G0W0@ωB97X-D3(BJ)//ωB97X-D3(BJ) predicts that gaseous Mn(CF3)(CO)4 (name: tetracarbonyl(trifluoromethyl)manganese) (remark: not checked against measurements) has a binding energy of occupied level 19 (counted from the highest, with levels of like energy grouped) of 35.5 eV, a binding energy of occupied level 20 (counted from the highest, with levels of like energy grouped) of 37.2 eV and a binding energy of occupied level 21 (counted from the highest, with levels of like energy grouped) of 39.5 eV.